Relaxed structures from a DFT study of Si on Zr's site next to a vacancy of O in ZrO2 (P21/c); at a 4-fold site of O and a 3-fold site of O

They can include metastable forms, forms that only their symmetry keeps from distorting, and reference structures, such as a clean host or a free molecule. Many lattices were held, and may come from another functional. Learned potentials proposed many of the starting structures, and made any amorphous part.

A supercell with the defect (47 O, 1 Si and 23 Zr atoms, charge +2), relaxed in r2SCAN:
71
Lattice="-6.0151 5.2249 5.2704 -6.0151 -5.2249 5.2704 3.43 0 10.5114" pbc="T T T"
O -1.155 -0.96 2.654
O -3.293 0.733 3.261
Si -2.055 -0.197 3.868
Zr -4.651 -2.786 4.135
Zr -4.646 2.384 4.159
O -2.892 -1.491 4.515
O -1.194 0.851 4.876
O -5.784 -1.247 5.378
O -5.744 3.918 5.444
O -0.492 -1.52 5.547
O -3.868 1.61 5.938
O -3.847 -3.521 5.969
Zr -2.158 -2.396 6.416
Zr -2.27 2.825 6.403
Zr 0.034 0.127 6.741
Zr -5.107 -4.891 6.75
Zr -5.094 0.215 6.83
O -3.431 -0.96 7.146
O -6.503 -3.656 7.644
O -1.507 1.318 7.684
O -6.591 1.482 7.837
O -1.08 -1.341 8.071
O -6.226 -1.206 8.059
O -4.312 -4.31 8.627
O 0.847 0.949 8.596
O -4.257 0.976 8.631
O -9.461 0.971 8.677
Zr -7.804 -0.227 9.03
Zr -2.667 -0.242 8.999
Zr 2.515 -0.193 9.021
Zr -5.583 -2.865 9.365
Zr -5.528 2.33 9.566
O -8.994 -1.737 9.728
O -3.882 -1.724 9.738
O -3.904 3.577 9.81
O -1.953 1.292 10.38
O -7.097 1.162 10.461
O -6.686 -1.41 10.687
O -1.547 -1.26 10.671
O -4.845 -3.596 11.232
O 0.439 1.604 11.246
O -4.676 1.553 11.275
Zr -3.127 -2.432 11.611
Zr -3.064 2.863 11.638
Zr -0.926 0.269 11.957
Zr -5.991 0.159 12.088
O -9.512 -0.995 12.427
O -4.281 -0.962 12.419
O -4.309 4.21 12.489
O -2.399 -3.872 13.017
O -2.305 1.349 13.031
O -7.526 1.324 13.063
O -7.108 -1.336 13.305
O -1.863 -1.309 13.252
O -1.92 3.902 13.311
O -5.145 0.989 13.949
Zr -8.658 -0.219 14.285
Zr -3.493 -0.235 14.264
Zr -6.382 -2.86 14.636
Zr -6.402 2.419 14.715
O -4.728 -1.67 14.989
O -4.822 3.751 15.258
O -2.776 -3.918 15.596
O -7.95 1.285 15.671
O -2.849 1.31 15.673
O -7.532 -1.268 15.937
O -5.645 1.809 16.649
Zr -3.936 -2.339 16.867
Zr -3.877 2.777 16.872
Zr -6.852 0.234 17.326
O -5.146 -0.88 17.628

A supercell with the defect (47 O, 1 Si and 23 Zr atoms, charge +2), relaxed in HSE06:
71
Lattice="-6.0151 5.2249 5.2704 -6.0151 -5.2249 5.2704 3.43 0 10.5114" pbc="T T T"
O -1.207 -0.957 2.624
O -3.305 0.738 3.261
Si -2.067 -0.199 3.859
Zr -4.649 -2.787 4.134
Zr -4.654 2.39 4.173
O -2.898 -1.485 4.526
O -1.182 0.836 4.855
O -5.797 -1.249 5.386
O -5.751 3.918 5.45
O -0.493 -1.534 5.554
O -3.871 1.614 5.943
O -3.836 -3.525 5.952
Zr -2.157 -2.395 6.414
Zr -2.279 2.832 6.412
Zr -5.094 -4.881 6.739
Zr 0.035 0.126 6.739
Zr -5.089 0.215 6.839
O -3.432 -0.968 7.158
O -6.474 -3.642 7.626
O -1.498 1.319 7.676
O -6.567 1.498 7.831
O -1.086 -1.345 8.074
O -6.238 -1.199 8.067
O -4.306 -4.304 8.615
O -4.254 0.962 8.634
O 0.847 0.95 8.588
O -9.451 0.985 8.662
Zr -7.813 -0.234 9.033
Zr -2.666 -0.249 8.998
Zr 2.508 -0.193 9.013
Zr -5.576 -2.868 9.363
Zr -5.515 2.313 9.582
O -9.009 -1.723 9.749
O -3.881 -1.724 9.749
O -3.902 3.573 9.814
O -1.944 1.293 10.376
O -7.08 1.148 10.458
O -6.698 -1.423 10.692
O -1.549 -1.258 10.68
O -4.843 -3.606 11.219
O 0.437 1.6 11.24
O -4.67 1.548 11.28
Zr -3.129 -2.434 11.607
Zr -3.063 2.871 11.639
Zr -0.935 0.281 11.961
Zr -5.987 0.155 12.093
O -9.51 -0.991 12.437
O -4.287 -0.977 12.43
O -4.304 4.221 12.481
O -2.386 -3.87 13.01
O -2.303 1.358 13.03
O -7.517 1.323 13.058
O -7.118 -1.337 13.313
O -1.875 -1.305 13.259
O -1.931 3.905 13.318
O -5.148 0.979 13.94
Zr -8.663 -0.219 14.286
Zr -3.498 -0.24 14.264
Zr -6.378 -2.862 14.638
Zr -6.399 2.41 14.713
O -4.731 -1.668 15.001
O -4.808 3.727 15.237
O -2.761 -3.924 15.584
O -7.944 1.285 15.667
O -2.84 1.305 15.67
O -7.542 -1.264 15.945
O -5.636 1.792 16.629
Zr -3.941 -2.338 16.866
Zr -3.876 2.772 16.864
Zr -6.847 0.236 17.331
O -5.154 -0.895 17.646

A supercell with the defect (47 O, 1 Si and 23 Zr atoms, charge +2), relaxed in PBEsol:
71
Lattice="-6.0151 5.2249 5.2704 -6.0151 -5.2249 5.2704 3.43 0 10.5114" pbc="T T T"
O -1.183 -0.961 2.626
O -3.313 0.746 3.272
Si -2.058 -0.196 3.869
Zr -4.657 -2.793 4.131
Zr -4.651 2.383 4.169
O -2.906 -1.497 4.519
O -1.188 0.869 4.879
O -5.79 -1.249 5.379
O -5.742 3.92 5.442
O -0.498 -1.505 5.526
O -3.846 -3.513 5.966
O -3.87 1.623 5.953
Zr -2.151 -2.389 6.408
Zr -2.265 2.836 6.402
Zr -5.101 -4.882 6.744
Zr 0.033 0.137 6.74
Zr -5.095 0.217 6.832
O -3.425 -0.955 7.142
O -6.499 -3.658 7.641
O -1.506 1.319 7.687
O -6.584 1.481 7.838
O -1.073 -1.348 8.06
O -6.228 -1.212 8.055
O -4.313 -4.315 8.629
O 0.842 0.934 8.604
O -4.262 0.952 8.645
O -9.459 0.97 8.675
Zr -2.658 -0.254 8.993
Zr -7.802 -0.233 9.029
Zr 2.52 -0.202 9.017
Zr -5.581 -2.869 9.367
Zr -5.521 2.313 9.575
O -8.997 -1.733 9.733
O -3.872 -1.735 9.732
O -3.898 3.563 9.799
O -1.961 1.293 10.381
O -7.096 1.163 10.465
O -6.685 -1.401 10.681
O -1.539 -1.255 10.667
O -4.846 -3.584 11.238
O -4.681 1.565 11.293
O 0.431 1.606 11.25
Zr -3.12 -2.422 11.608
Zr -3.059 2.874 11.636
Zr -0.944 0.283 11.963
Zr -5.995 0.162 12.093
O -9.501 -0.98 12.422
O -4.28 -0.958 12.414
O -4.298 4.234 12.467
O -2.396 -3.867 13.017
O -2.318 1.357 13.036
O -7.525 1.325 13.065
O -1.87 -1.307 13.248
O -7.106 -1.341 13.304
O -1.92 3.902 13.309
O -5.152 0.969 13.955
Zr -8.655 -0.225 14.284
Zr -3.494 -0.245 14.265
Zr -6.386 -2.872 14.638
Zr -6.402 2.406 14.711
O -4.727 -1.684 14.985
O -4.801 3.712 15.221
O -2.774 -3.923 15.593
O -7.95 1.284 15.673
O -2.842 1.302 15.678
O -7.532 -1.264 15.934
O -5.644 1.808 16.645
Zr -3.937 -2.335 16.867
Zr -3.874 2.775 16.868
Zr -6.855 0.241 17.326
O -5.148 -0.88 17.629

A supercell with the defect (47 O, 1 Si and 23 Zr atoms, charge +2), relaxed in RPBE:
71
Lattice="-6.0151 5.2249 5.2704 -6.0151 -5.2249 5.2704 3.43 0 10.5114" pbc="T T T"
O -1.094 -0.981 2.678
O -3.275 0.729 3.251
Si -2.03 -0.203 3.877
Zr -4.65 -2.792 4.133
Zr -4.638 2.372 4.151
O -2.895 -1.504 4.503
O -1.195 0.876 4.897
O -5.776 -1.246 5.375
O -5.736 3.915 5.437
O -0.502 -1.498 5.532
O -3.86 1.599 5.929
O -3.849 -3.526 5.979
Zr -2.162 -2.392 6.417
Zr -2.265 2.824 6.399
Zr 0.035 0.135 6.747
Zr -5.114 -4.896 6.757
Zr -5.1 0.223 6.826
O -3.437 -0.958 7.14
O -6.529 -3.674 7.657
O -1.511 1.319 7.686
O -6.607 1.471 7.838
O -1.077 -1.338 8.072
O -6.215 -1.215 8.055
O -4.309 -4.306 8.63
O -4.255 0.998 8.624
O 0.858 0.958 8.596
O -9.461 0.963 8.686
Zr -7.797 -0.229 9.028
Zr -2.674 -0.241 8.999
Zr 2.52 -0.202 9.026
Zr -5.585 -2.87 9.366
Zr -5.541 2.345 9.55
O -8.987 -1.745 9.714
O -3.888 -1.718 9.735
O -3.917 3.595 9.813
O -1.96 1.295 10.378
O -7.108 1.174 10.458
O -6.679 -1.399 10.685
O -1.547 -1.259 10.669
O -4.835 -3.599 11.237
O 0.444 1.601 11.246
O -4.678 1.555 11.266
Zr -3.124 -2.426 11.616
Zr -3.066 2.864 11.637
Zr -0.918 0.267 11.951
Zr -5.993 0.172 12.082
O -9.524 -1.013 12.429
O -4.284 -0.958 12.414
O -4.324 4.187 12.508
O -2.407 -3.876 13.019
O -2.305 1.345 13.03
O -7.532 1.326 13.064
O -1.855 -1.314 13.247
O -7.102 -1.334 13.301
O -1.912 3.899 13.307
O -5.135 1.008 13.952
Zr -8.654 -0.224 14.285
Zr -3.491 -0.237 14.263
Zr -6.382 -2.862 14.634
Zr -6.403 2.423 14.718
O -4.731 -1.663 14.985
O -4.843 3.787 15.293
O -2.785 -3.919 15.602
O -7.953 1.285 15.67
O -2.858 1.313 15.675
O -7.526 -1.269 15.934
O -5.65 1.823 16.665
Zr -3.931 -2.339 16.868
Zr -3.876 2.784 16.875
Zr -6.852 0.235 17.325
O -5.141 -0.875 17.617
